First-principles data

When Zn2AlCr3Se8 [R-3m] is calculated with r²SCAN, the Se 4p-band center vs. VBM (occupied states) is -2.77 eV.
We ran r2SCAN+rVV10 on RbPtPaSe3 [Cmcm] and found that its Pa 5f-band center vs. VBM (occupied states) is -1.70 eV, its per-atom electron population of the occupied Se(4p) states is 4.4 and its Se 4p-band center vs. VBM (occupied states) is -3.54 eV.
We ran r2SCAN+rVV10 on Rb2GeSe3 [P-1] and found that its Se 4p-band center vs. VBM (occupied states) is -1.36 eV.
We ran r²SCAN on KScNb6Cl18 [R3] and found that its Cl 3p-band center vs. VBM (occupied states) is -4.38 eV.
When La3CuSnS7 [P63] is calculated with r²SCAN, the Sn 5s-band center vs. VBM (occupied states) is -8.59 eV, the per-atom electron population of the occupied Sn(5p) states is 2.0, the per-atom electron population of the occupied S(3p) states is 4.7 and the S 3p-band center vs. VBM (occupied states) is -2.37 eV.
When CsLiPbS2 [C2/m] is calculated with r2SCAN+rVV10, the S 3p-band center vs. VBM (occupied states) is -1.56 eV.
We ran r2SCAN+rVV10 on AuTeBr7 [P-1] and found that its Br 4p-band center vs. VBM (occupied states) is -1.76 eV.
When RbY2AgTe4 [Cmcm] is calculated with r2SCAN+rVV10, the Te 5s-band center vs. VBM (occupied states) is -10.73 eV, the per-atom electron population of the occupied Te(5p) states is 4.8 and the Te 5p-band center vs. VBM (occupied states) is -2.18 eV.